Simulation summary

compound & space group & theory & remark & enthalpy of formation [eV per atom] \\
\hline
Ag$_{3}$YGe & #99 & GAM & - & -0.01 \\
Zn$_{3}$CdMg$_{2}$S$_{6}$ & #156 & DFT (PBEsol) & - & -0.98 \\
CaCs$_{2}$H$_{2}$F$_{2}$ & #139 & hybrid DFT (HSE06) & - & -1.87 \\
Zn$_{4}$Au$_{4}$CdMgBa$_{2}$ & #12 & vdW-DF2 & doubtful: it includes the strain energy of another functional's geometry & -0.51 \\
Cd$_{2}$Ca$_{2}$Sr$_{2}$As$_{2}$SbP & #8 & SOGGA & - & -0.88 \\
Ir$_{2}$MoTa & #47 & MACE-MPA-0 (machine-learned potential) & - & -0.43 \\
PbV$_{5}$ & #65 & MACE-MPA-0 (machine-learned potential) & - & 0.17 \\
Hf2OS & P63/mmc & hybrid DFT (HSE06) & doubtful: it includes the strain energy of another functional's geometry & -1.71 \\
AgBa$_{2}$P & #166 & PET-MAD-S 1.6 (machine-learned potential) & - & -0.80 \\
Pt$_{2}$FeSb & #139 & DFT (PBEsol) & - & -0.07 \\
BeRb$_{4}$P$_{2}$ & #166 & revTPSS & doubtful: it includes the strain energy of another functional's geometry & -0.37 \\
In$_{2}$LiKSe$_{4}$ & #82 & DFT (r2SCAN) & - & -1.01 \\
ZnNa$_{2}$SiSe$_{4}$ & #121 & N12 & - & -0.73 \\
PdPt$_{6}$Mg & #225 & DFT (r2SCAN) & - & -0.36 \\
Al$_{4}$Ni$_{3}$Ru & #123 & hybrid DFT (HSE06) & - & -0.78 \\
WZnAl2 & I-4m2 & r²SCAN+rVV10 & - & -0.12 \\